Computed values

1. aluminum on the gallium site with added fluorine near the interface of a-HfO2 on a-InGaZnO4, 1.0 Å into the a-InGaZnO4 from interface 1: TASK (remark: one site in one model; shallow levels aren't counted; the passivant doesn't stay bonded at the defect; includes a wider rearrangement of the stack) stable charge state q at EF = EV (amorphous InGaZnO4) 1 e, stable charge state with the Fermi level at the conduction band minimum of a-InGaZnO4 -1 e
2. monoclinic hafnia, hafnium–oxygen divacancy, 3-fold Hf-coordinated O site, mean distance 2.08 Å, total magnetic moment 0 μB for q = 0 and 1 μB for q = -1, metastable configuration for q = 0: HSE06 hybrid DFT (remark: one charge is never the lowest (negative U); one vibration describes it poorly; from an extrapolated curve; such values missed their lab check) S (q = 0, from the q = -1 geometry) 35
3. the reaction H2* → 2 H* on Co/Si-terminated CoSi(100) precovered with 8.5 Cl per nm², 1.17 nm² cell: harmonic transition-state theory on rev-vdW-DF2 (remark: this method missed its lab check on clean surfaces' barriers; the surface itself rearranges; any barrier to entering the layer is left out) log10 of the reactive sticking coefficient at 300 °C, neglecting site blocking by the layer -3.2
4. unsupported 6-cation-layer slab model of the rutile (P42/mnm) TiO2 (110) surface, 2×1 cell, bare, 1 Mg_Ti + 1 V_O per 38 Å² cell, dopants in the second cation layer: LDA on r2SCAN+rVV10 geometries (remark: not checked against measurements) solution energy (taking up rock-salt MgO and giving off rutile TiO2) 1.654 eV per Mg, vacuum-level offset of the doped film minus that of the undoped film (dopant-side face relative to the opposite face) -0.64 eV
5. surface Si3H8 splitting into SiH3SiH2 and SiH3, all adsorbed, on Ru/Si-terminated CsCl-type RuSi(110) precovered with 14.4 Si per nm², A = 0.97 nm²: harmonic transition-state theory on RPBE//rev-vdW-DF2 log10 of the reactive sticking probability at 300 °C -19.3
6. Al3O3N glass, reaction Al-N + HCl → Al-Cl + H-N of one molecule with one Al-N bond, FS, typical bond of 1.97 Å, Al bonded to 3 O and 2 N, leaving N to 4 Al at 88°, 98° and 124° to it: r2SCAN+rVV10 (remark: a learned potential made the glass; other bonds change too; the molecule falls apart with no barrier) Al(attacked)–N(leaving) distance 3.06 Å, distance between the attacked Al and the Cl of the molecule 2.47 Å, distance between the attacking molecule's chlorine and the transferring hydrogen 2.27 Å, distance of the transferred hydrogen atom from the leaving nitrogen atom 1.02 Å
7. amorphous InGaZnO4 generated with a cooling rate of 3 K/ps, O atom (neighbours Zn at 1.94 Å (which has 4 O), Zn at 1.95 Å (4 O), Zn at 2.01 Å (4 O), In at 2.11 Å (6 O)), quenched sample no. 7, free of defects, convolved with a 1 eV broadening function, energies calibrated on the observed peak of ZnO: LAK with a full core hole on r2SCAN geometries (remark: not checked against measurements; a learned potential made the glass) peak absorption cross section at the oxygen K edge (1st peak out of 2) 1.29 Mb, maximum cross-section σ_max of O K-edge absorption peak 2 of 2 0.74 Mb
8. CH3CH2OH adsorbed on Mo(110) with a precoverage of 1.7 C6H6 nm⁻², A = 1.75 nm²: rev-vdW-DF2 (remark: this method missed its lab check on clean surfaces) adsorption energy E_ads (negative = bound) -0.75 eV
9. H adatom on Ru(10-11), H areal density 1.5 nm⁻², minimum-energy site: rev-vdW-DF2 frozen-host frequency of the lowest-lying of the three vibrational modes of the hydrogen atom 680 1/cm, H local vibrational mode (LVM) frequency, middle of three, host frozen 730 1/cm, highest of the three H normal-mode frequencies in a rigid host 1147 1/cm
10. pristine β-Si3N4(10-10), etch step SF6(g) → F (on 1 Si) + SF5 (near the surface, with no covalent bond to it), with the surface's N-Si and N-Si parted (SF6 breaking its S-F bond), in-plane cell area of 1.32 nm²: HSE06-D3(BJ)//r2SCAN+rVV10 computed pre-reaction bandgap of the thin slab with surface states 2.74 eV, highest occupied level of the slab relative to the vacuum level before reaction -5.70 eV, E_LUMO (slab, before reaction, vs. vacuum) -2.96 eV, computed E_gap (thin slab, incl. surface states, products adsorbed) 1.27 eV
11. a regular O atom near the interface of Si4O5N2 on Si(001), 0.5 Å into the amorphous Si4O5N2 from interface 2, total charge +1, reaction: H in a bond of the channel → H on the interface's O: HISS + transition-state theory with a kT/h prefactor (remark: one path at one site in one model; not checked against measurements) log₁₀ of the forward reaction rate (s⁻¹) including zero-point energy at 125 °C -8.0, log₁₀ of the forward reaction rate (s⁻¹) including zero-point energy at 400 °C 0.7, zero-point-corrected log10 of the reverse reaction rate in s⁻¹ at 125 °C 0.1, zero-point-corrected log10 of the reverse reaction rate in s⁻¹ at 400 °C 5.6
12. monoclinic gallium(III) oxide, Al-on-Ga substitution neighboring a Li-on-Ga substitution, charge -2, on the Ga site with 6 O at 1.94 to 2.07 Å, atom: Al with 6 O at 1.80 to 2.09 Å, part of the defect: HSE06 ΔSCF on r2SCAN geometries (remark: such values missed their lab check, which had only other elements) Al 2p core-level binding energy shift relative to substitutional Al on the Ga site in charge state 0 -1.06 eV